DFT results

Q: What does GGA-PBE give for the (110) gamma-Ni surface (6.1 Å thick layer) (remark: doubtful: it includes the strain energy of another functional's geometry)?
A: The surface energy per unit area is 2.63 J m-2.
Experimentally, Ni (fcc, Fm-3m) has a mean surface energy of 1.8 J/m².

Task: estimate the PET-OMat-S (machine-learned potential) result for the (110) orthorhombic CoNiGeSi surface (space group Pmm2, orthorhombic) (6.7 Å thick layer) (remark: doubtful).
Answer: surface energy per unit area 0.97 J m-2

Task: estimate the GGA-PBE result for the (11$\bar{2}$0) trigonal InAl$_2$AsSb$_2$ surface (space group P3m1, trigonal) (8.7 Å thick layer).
Answer: surface energy per unit area 0.40 J m-2

Q: What does PET-MAD-S 1.6 (machine-learned potential) give for the (101) tetragonal Zn$_2$GeS$_4$ surface (space group I$\bar{4}$2m, tetragonal) (9.3 Å thick layer)?
A: The surface energy per unit area is 0.37 J m-2.

Q: What does GGA-PBE give for the (001) surface of Cd2P3Cl (space group C2/c) (11.3 Å film)?
A: The surface energy per unit area is 0.62 J m-2.

Task: estimate the GGA-PBE result for the (110) surface of zircon-type ScPO4 (space group I41/amd) (7.0 Å film) (remark: doubtful: it includes the strain energy of another functional's geometry).
Answer: surface energy per unit area 0.73 J m-2

Task: estimate the RPBE result for the (010) monoclinic ordered Sc$_{0.5}$In$_{0.5}$N surface (space group C2/m, monoclinic) (8.0 Å thick layer) (remark: doubtful: it includes the strain energy of another functional's geometry).
Answer: surface energy per unit area 1.81 J m-2

Q: What does PET-OMAD-S (machine-learned potential) give for the (001) wolframite-type ScTaO$_4$ surface (space group P2/c, monoclinic) (5.1 Å thick layer)?
A: The surface energy per unit area is 1.31 J m-2.

Task: estimate the MACE-MPA-0 (machine-learned potential) result for the (100) monoclinic ordered RuGe$_{0.5}$Si$_{0.5}$ surface (space group P2$_1$, monoclinic) (9.6 Å thick layer).
Answer: surface energy per unit area 1.75 J m-2

Task: estimate the DFT-LDA result for the (11-20) surface of PbAl2HfO6 (space group P-3m1) (3.5 Å film) (remark: doubtful: it includes the strain energy of another functional's geometry).
Answer: surface energy per unit area 0.68 J m-2

Task: estimate the PET-MAD-S 1.6 (machine-learned potential) result for the (11$\bar{2}$0) rhombohedral ordered AlP$_{0.5}$Sb$_{0.5}$ surface (space group R3m, rhombohedral) (6.2 Å thick layer).
Answer: surface energy per unit area 0.70 J m-2

Q: What does SevenNet-0 (machine-learned potential) give for the (11$\bar{2}$0) trigonal ordered Hg$_{0.5}$Zn$_{0.5}$S surface (space group P3m1, trigonal) (5.9 Å thick layer)?
A: The surface energy per unit area is 0.21 J m-2.

Q: What does GGA-PBEsol give for the (110) surface of CaCl2 (space group Fm-3m) (7.0 Å film)?
A: The surface energy per unit area is 0.32 J m-2.

Q: What does GGA-PBEsol give for the (110) Heusler LiPd$_2$Ga surface (4.2 Å thick layer)?
A: The surface energy per unit area is 1.24 J m-2.

Q: What does GGA-PBEsol give for the (100) tetragonal Lu$_2$Pd$_2$In surface (space group P4/mbm, tetragonal) (7.5 Å thick layer)?
A: The surface energy per unit area is 1.49 J m-2.

Task: estimate the r2SCAN+rVV10 result for the (11$\bar{2}$0) rhombohedral Al$_4$P$_2$AsSb surface (space group R3m, rhombohedral) (6.0 Å thick layer).
Answer: surface energy per unit area 0.95 J m-2

Q: What does MACE-MPA-0+D3(BJ) (machine-learned potential) give for the (010) monoclinic GaAl$_3$As$_3$Sb surface (space group Cm, monoclinic) (4.1 Å thick layer)?
A: The surface energy per unit area is 0.76 J m-2.

Q: What does PET-OMAD-S (machine-learned potential) give for the (11$\bar{2}$0) rhombohedral In$_2$NSb surface (space group R3m, rhombohedral) (5.8 Å thick layer)?
A: The surface energy per unit area is 0.35 J m-2.

Q: What does GGA-PBE give for the (010) m-HfO$_2$ surface (10.4 Å thick layer)?
A: The surface energy per unit area is 2.46 J m-2.

Task: estimate the EAM (force field) result for the (010) monoclinic NiCu$_3$ surface (space group C2/m, monoclinic) (7.5 Å thick layer).
Answer: surface energy per unit area 2.44 J m-2

Task: estimate the vdW-DF2 result for the (101) surface of Ba3In2O6 (space group I4/mmm) (8.2 Å film) (remark: doubtful: it includes the strain energy of another functional's geometry).
Answer: surface energy per unit area 0.67 J m-2

Q: What does SevenNet-0 (machine-learned potential) give for the (100) surface of TiNiGe2 (space group Pmn21) (5.8 Å film)?
A: The surface energy per unit area is 1.08 J m-2.

Task: estimate the PET-OMAD-S (machine-learned potential) result for the (11$\bar{2}$0) trigonal ordered Cd$_{0.5}$Zn$_{0.5}$Te surface (space group P3m1, trigonal) (6.6 Å thick layer).
Answer: surface energy per unit area 0.24 J m-2

Task: estimate the r2SCAN+D3(BJ) result for the (100) monoclinic ordered Sc$_{0.8}$In$_{0.2}$N surface (space group C2/m, monoclinic) (13.8 Å thick layer).
Answer: surface energy per unit area 3.83 J m-2